{"formula": "LiSr3NbO6", "sg": "R-3c", "case": "Pt substituting for Li, 1 in 4", "xc": "mBEEF", "net spin magnetic moment per cell [μ_B]": 0.999, "largest local spin magnetic moment μ_spin [μ_B]": 0.618}
{"formula": "Mo3WOs2Te8", "sg": "P1", "xc": "r2SCAN+rVV10", "remark": "doubtful: it includes the strain energy of another functional's geometry", "alloy formation enthalpy from the P-1 parent compounds Mo2OsTe4 and W2OsTe4 [meV per atom]": -1.391}
{"formula": "ScHfZr2", "sg": "Pnma", "xc": "PET-OMAD-S (machine-learned potential)", "remark": "without LO-TO splitting", "top zone-centre optical mode [cm⁻¹]": 215}
{"formula": "(10-10) La3Rh2PtSn3 surface", "sg": "P-62m", "case": "6.5 Å thick", "xc": "PBEsol", "γ_surf [J/m^2]": 1.20}
{"formula": "Sc2AlIn3N6", "sg": "P31m", "xc": "WC", "remark": "doubtful: it includes the strain energy of another functional's geometry", "formation enthalpy [eV/atom]": -0.82}
{"formula": "Cu6InO8", "sg": "I4/mmm", "case": "oxygen-site phosphorus, 1 in every 16 substituted", "xc": "HSE06", "energy of substitution [eV]": 2.61}
{"formula": "AgCu", "sg": "P4/nmm", "case": "(001) surface, 14.0 Å film", "xc": "HSE06", "calculated bandgap [eV]": 0.00}
{"formula": "TaNb2CrN2", "sg": "P4/nmm", "xc": "r2SCAN+rVV10", "mean density of states in a window of roughly ±0.4 eV centred on EF [states/eV per atom]": 0.481}